{"formula": "ordered Si0.5Ge0.125Sn0.375", "sg": "R3", "xc": "PBEsol", "C33 [GPa]": 92.79, "C44 [GPa]": 32.68, "Poisson's ratio ν_H in the Hill approximation": 0.205, "H_V (empirical estimate) [GPa]": 4.768, "v_L (polycrystal) [km/s]": 4.107, "transverse sound velocity v_t of the polycrystalline aggregate [km/s]": 2.501}
{"formula": "SnPbK2Sb2", "sg": "P3m1", "xc": "PBEsol", "C33 [GPa]": 28.16, "C44 [GPa]": 13.04, "Poisson's ratio ν_H in the Hill approximation": 0.260, "v_L (polycrystal) [km/s]": 2.797, "transverse sound velocity v_t of the polycrystalline aggregate [km/s]": 1.593, "θ_D from elastic constants [K]": 158.9}
{"formula": "Cu5W", "sg": "P-62m", "xc": "PBEsol", "C33 [GPa]": 335.4, "C44 [GPa]": 54.10, "direction-averaged ω_p [eV]": 3.067, "intraband plasma frequency ω_p (E ∥ ab) [eV]": 3.054, "product of resistivity and electron mean free path, averaged over directions [10⁻¹⁶ Ω m²]": 19.18, "ρλ figure of merit for basal-plane transport [10⁻¹⁶ Ω m²]": 21.27}
{"formula": "PdV4", "sg": "I4/mmm", "xc": "PBEsol", "C33 [GPa]": 276.0, "C44 [GPa]": 7.51, "Poisson's ratio ν_H in the Hill approximation": 0.447}
{"formula": "IrTeI", "sg": "P3m1", "xc": "rev-vdW-DF2", "C33 [GPa]": 21.50, "C44 [GPa]": 14.28, "Poisson's ratio ν_H in the Hill approximation": 0.255}
{"formula": "Sn3Ge2Si", "sg": "P3m1", "xc": "PBEsol", "C33 [GPa]": 111.0, "C44 [GPa]": 29.98, "Poisson's ratio ν_H in the Hill approximation": 0.249, "H_V (empirical estimate) [GPa]": 5.048, "v_L (polycrystal) [km/s]": 4.375, "transverse sound velocity v_t of the polycrystalline aggregate [km/s]": 2.529}
{"formula": "α-rhombohedral B", "case": "external pressure of 2.5 GPa", "xc": "PBEsol", "C33 [GPa]": 626.8, "C44 [GPa]": 207.5, "Poisson's ratio ν_H in the Hill approximation": 0.149, "v_L (polycrystal) [km/s]": 14.13, "transverse sound velocity v_t of the polycrystalline aggregate [km/s]": 9.070, "θ_D from elastic constants [K]": 1545, "expt.": "B (phase not stated) at ambient pressure: Poisson's ratio = 0.21 (fiber), longitudinal speed of sound = 14.2 km/s (ceramic, ultrasonic velocity), transverse speed of sound = 9 km/s, Debye temperature = 1250 K (approximate value)"}
{"formula": "AlGa2Mg4Ba", "sg": "P4/mmm", "xc": "PBEsol", "C33 [GPa]": 75.20, "C44 [GPa]": 31.69, "Poisson's ratio ν_H in the Hill approximation": 0.229, "v_L (polycrystal) [km/s]": 4.793, "transverse sound velocity v_t of the polycrystalline aggregate [km/s]": 2.843, "θ_D from elastic constants [K]": 322.6}
{"formula": "AgCuScNaCl6", "sg": "R3", "xc": "HSEsol+SOC", "C33 [GPa]": 41.52, "C44 [GPa]": 10.26, "maximum zone-centre phonon frequency ω_max of the modelled cell [cm^-1]": 312.2, "Poisson's ratio ν_H in the Hill approximation": 0.345, "v_L (polycrystal) [km/s]": 3.746, "transverse sound velocity v_t of the polycrystalline aggregate [km/s]": 1.822}
{"formula": "Zn2OS", "sg": "I-42d", "xc": "PBEsol", "C33 [GPa]": 136.8, "C44 [GPa]": 57.93, "maximum zone-centre phonon frequency ω_max of the modelled cell [cm^-1]": 466.3, "Poisson's ratio ν_H in the Hill approximation": 0.345, "v_L (polycrystal) [km/s]": 5.615, "transverse sound velocity v_t of the polycrystalline aggregate [km/s]": 2.731}
{"formula": "CaS2O6", "sg": "R3", "xc": "rVV10", "C33 [GPa]": 20.72, "C44 [GPa]": 1.93, "Poisson's ratio ν_H in the Hill approximation": 0.302}
{"formula": "CoIrV", "sg": "P6_3/mmc", "xc": "HSE06", "C33 [GPa]": 599.0, "C44 [GPa]": 156.6, "Poisson's ratio ν_H in the Hill approximation": 0.272, "v_L (polycrystal) [km/s]": 6.302, "transverse sound velocity v_t of the polycrystalline aggregate [km/s]": 3.528, "θ_D from elastic constants [K]": 509.6}
{"formula": "Ru3Ta2Ti", "sg": "P4/mmm", "xc": "PBEsol", "C33 [GPa]": 348.9, "C44 [GPa]": 90.29, "Poisson's ratio ν_H in the Hill approximation": 0.344, "v_L (polycrystal) [km/s]": 5.377, "transverse sound velocity v_t of the polycrystalline aggregate [km/s]": 2.623, "θ_D from elastic constants [K]": 355.6}
{"formula": "TaNbS3Te", "sg": "P3m1", "xc": "r2SCAN+D3(BJ)", "C33 [GPa]": 56.58, "C44 [GPa]": 5.76, "Poisson's ratio ν_H in the Hill approximation": 0.301}
{"formula": "PbIn2I6", "sg": "R3", "xc": "PBEsol", "C33 [GPa]": 17.94, "C44 [GPa]": 5.75, "Poisson's ratio ν_H in the Hill approximation": 0.353, "v_L (polycrystal) [km/s]": 1.740, "transverse sound velocity v_t of the polycrystalline aggregate [km/s]": 0.830, "θ_D from elastic constants [K]": 81.14}
{"formula": "AlCuBr4", "sg": "I-4", "xc": "LDA", "C33 [GPa]": 32.35, "C44 [GPa]": 16.14, "Poisson's ratio ν_H in the Hill approximation": 0.250, "v_L (polycrystal) [km/s]": 2.705, "transverse sound velocity v_t of the polycrystalline aggregate [km/s]": 1.562, "θ_D from elastic constants [K]": 173.3}
{"formula": "Ga4Te2SeS", "sg": "R3m", "xc": "rVV10", "C33 [GPa]": 35.59, "C44 [GPa]": 10.20, "Poisson's ratio ν_H in the Hill approximation": 0.262}
{"formula": "Si3GeSn2", "sg": "P3m1", "xc": "HSE06", "C33 [GPa]": 150.2, "C44 [GPa]": 42.37, "Poisson's ratio ν_H in the Hill approximation": 0.223, "H_V (empirical estimate) [GPa]": 7.137, "v_L (polycrystal) [km/s]": 5.527, "transverse sound velocity v_t of the polycrystalline aggregate [km/s]": 3.302}
{"formula": "Pt5InGa", "sg": "P4/mmm", "xc": "PBEsol", "C33 [GPa]": 243.7, "C44 [GPa]": 79.11, "Poisson's ratio ν_H in the Hill approximation": 0.360, "v_L (polycrystal) [km/s]": 4.144, "transverse sound velocity v_t of the polycrystalline aggregate [km/s]": 1.939, "θ_D from elastic constants [K]": 257.1}
{"formula": "ZrYB4", "sg": "P6/mmm", "xc": "PBEsol", "C33 [GPa]": 393.4, "C44 [GPa]": 213.1, "direction-averaged ω_p [eV]": 5.229, "intraband plasma frequency ω_p (E ∥ ab) [eV]": 5.441, "c-axis unscreened plasma energy [eV]": 4.777, "product of resistivity and electron mean free path, averaged over directions [10⁻¹⁶ Ω m²]": 12.66}
{"formula": "TiCu3", "sg": "P63/mmc", "xc": "PBEsol", "C33 [GPa]": 287.2, "C44 [GPa]": 57.60, "Poisson's ratio ν_H in the Hill approximation": 0.382, "v_L (polycrystal) [km/s]": 5.166, "transverse sound velocity v_t of the polycrystalline aggregate [km/s]": 2.254, "θ_D from elastic constants [K]": 325.7}
{"formula": "Zr6BSi2", "sg": "P-62m", "xc": "PBEsol", "C33 [GPa]": 220.1, "C44 [GPa]": 81.19, "Poisson's ratio ν_H in the Hill approximation": 0.272, "v_L (polycrystal) [km/s]": 6.110, "transverse sound velocity v_t of the polycrystalline aggregate [km/s]": 3.419, "θ_D from elastic constants [K]": 431.1}
{"formula": "Sn2NaKBr6", "sg": "R3", "xc": "PBEsol", "C33 [GPa]": 23.15, "C44 [GPa]": 7.76, "maximum zone-centre phonon frequency ω_max of the modelled cell [cm^-1]": 149.7, "Poisson's ratio ν_H in the Hill approximation": 0.399, "v_L (polycrystal) [km/s]": 2.521, "transverse sound velocity v_t of the polycrystalline aggregate [km/s]": 1.032}
{"formula": "CuAuCa4", "sg": "I422", "xc": "PBEsol", "C33 [GPa]": 48.71, "C44 [GPa]": 12.47, "Poisson's ratio ν_H in the Hill approximation": 0.312, "v_L (polycrystal) [km/s]": 3.649, "transverse sound velocity v_t of the polycrystalline aggregate [km/s]": 1.908, "θ_D from elastic constants [K]": 209.5}
{"formula": "Cd2HgS2Se", "sg": "I-4m2", "xc": "LDA", "C33 [GPa]": 76.29, "C44 [GPa]": 24.21, "Poisson's ratio ν_H in the Hill approximation": 0.383, "v_L (polycrystal) [km/s]": 3.735, "transverse sound velocity v_t of the polycrystalline aggregate [km/s]": 1.628, "θ_D from elastic constants [K]": 186.9}
{"formula": "Mo4NbTi", "sg": "P-3m1", "xc": "HISS", "C33 [GPa]": 286.9, "C44 [GPa]": 100.3, "Poisson's ratio ν_H in the Hill approximation": 0.338, "v_L (polycrystal) [km/s]": 6.265, "transverse sound velocity v_t of the polycrystalline aggregate [km/s]": 3.099, "θ_D from elastic constants [K]": 413.4}
{"formula": "ordered Y2Mg0.5Zn0.5", "sg": "P4/mmm", "xc": "HSE06", "C33 [GPa]": 69.21, "C44 [GPa]": 47.14, "Poisson's ratio ν_H in the Hill approximation": 0.193, "v_L (polycrystal) [km/s]": 4.672, "transverse sound velocity v_t of the polycrystalline aggregate [km/s]": 2.881, "θ_D from elastic constants [K]": 310.5}
{"formula": "AlInBAs3", "sg": "P3m1", "xc": "PBEsol", "C33 [GPa]": 180.8, "C44 [GPa]": 32.64, "Poisson's ratio ν_H in the Hill approximation": 0.287, "H_V (empirical estimate) [GPa]": 5.474, "v_L (polycrystal) [km/s]": 4.982, "transverse sound velocity v_t of the polycrystalline aggregate [km/s]": 2.722}
{"formula": "RhRuBa2Si2", "sg": "P-4m2", "xc": "HSE06", "remark": "doubtful: it relaxed to a cell whose proportions differ from the given one's by over 8%", "C33 [GPa]": 19.28, "C44 [GPa]": 5.54, "Poisson's ratio ν_H in the Hill approximation": 0.227, "v_L (polycrystal) [km/s]": 3.351, "transverse sound velocity v_t of the polycrystalline aggregate [km/s]": 1.992, "θ_D from elastic constants [K]": 214.9}
{"formula": "InAl2Pt9", "sg": "P-3m1", "xc": "PBEsol", "C33 [GPa]": 396.8, "C44 [GPa]": 81.10, "Poisson's ratio ν_H in the Hill approximation": 0.334, "v_L (polycrystal) [km/s]": 4.545, "transverse sound velocity v_t of the polycrystalline aggregate [km/s]": 2.268, "θ_D from elastic constants [K]": 307.0}
{"formula": "In4SnS3", "sg": "I4/mmm", "xc": "PBEsol", "C33 [GPa]": 135.0, "C44 [GPa]": 19.98, "Poisson's ratio ν_H in the Hill approximation": 0.307, "v_L (polycrystal) [km/s]": 4.068, "transverse sound velocity v_t of the polycrystalline aggregate [km/s]": 2.147, "θ_D from elastic constants [K]": 251.3}
{"formula": "TiIrAl", "sg": "P-62m", "xc": "PBEsol", "C33 [GPa]": 284.2, "C44 [GPa]": 87.32, "Poisson's ratio ν_H in the Hill approximation": 0.307, "v_L (polycrystal) [km/s]": 5.584, "transverse sound velocity v_t of the polycrystalline aggregate [km/s]": 2.948, "θ_D from elastic constants [K]": 399.0}